At the r²SCAN level, tetragonal Ba5Zn4Ga in P4/mmm, no. 123 shows a C_abs/V of a small sphere in water (400–700 nm) of 36 μm²/μm³ and a C_abs/V of a small sphere in water (700–1350 nm) of 7.3 μm²/μm³.
According to r²SCAN, orthorhombic Mg2Pd8As in Immm, no. 71 has a C_abs/V of a small sphere in water (400–700 nm) of 20 μm²/μm³ and a C_abs/V of a small sphere in water (700–1350 nm) of 4.7 μm²/μm³.
At the r²SCAN level, cubic Lu3Os4Si13 in Pm-3n, no. 223 shows a C_abs/V of a small sphere in water (400–700 nm) of 9.0 μm²/μm³ and a C_abs/V of a small sphere in water (700–1350 nm) of 4.1 μm²/μm³.
At the r2SCAN+rVV10 level, cubic AuBi2 in Pa-3, no. 205 shows a C_abs/V of a small sphere in water (400–700 nm) of 11 μm²/μm³ and a C_abs/V of a small sphere in water (700–1350 nm) of 3.0 μm²/μm³.
According to r²SCAN, orthorhombic Nb12PtZn3 in Pmmm, no. 47 has a C_abs/V of a small sphere in water (400–700 nm) of 11 μm²/μm³ and a C_abs/V of a small sphere in water (700–1350 nm) of 3.4 μm²/μm³.
At the r²SCAN level, SrLaCuGe3 in Fmmm shows a C_abs/V of a small sphere in water (400–700 nm) of 13 μm²/μm³ and a C_abs/V of a small sphere in water (700–1350 nm) of 5.7 μm²/μm³.
According to r2SCAN+rVV10, rhombohedral La8P3NSe4 in R-3m, no. 166 has a C_abs/V of a small sphere in water (400–700 nm) of 7.7 μm²/μm³ and a C_abs/V of a small sphere in water (700–1350 nm) of 23 μm²/μm³.
At the r²SCAN level, Y3RhPt2 in Cmmm shows a C_abs/V of a small sphere in water (400–700 nm) of 28 μm²/μm³ and a C_abs/V of a small sphere in water (700–1350 nm) of 7.0 μm²/μm³.
According to r²SCAN, monoclinic HfPdAg in C2/m, no. 12 has a C_abs/V of a small sphere in water (400–700 nm) of 11 μm²/μm³ and a C_abs/V of a small sphere in water (700–1350 nm) of 7.3 μm²/μm³.
At the r²SCAN level, orthorhombic MnAu4 in Immm, no. 71 shows a C_abs/V of a small sphere in water (400–700 nm) of 20 μm²/μm³ and a C_abs/V of a small sphere in water (700–1350 nm) of 5.4 μm²/μm³.
At the r²SCAN level, tetragonal SrAg6Al2 in P4/mmm, no. 123 shows a C_abs/V of a small sphere in water (400–700 nm) of 28 μm²/μm³ and a C_abs/V of a small sphere in water (700–1350 nm) of 3.3 μm²/μm³.
At the r²SCAN level, cubic La2RuCu in Fm-3m, no. 225 shows a C_abs/V of a small sphere in water (400–700 nm) of 13 μm²/μm³ and a C_abs/V of a small sphere in water (700–1350 nm) of 4.9 μm²/μm³.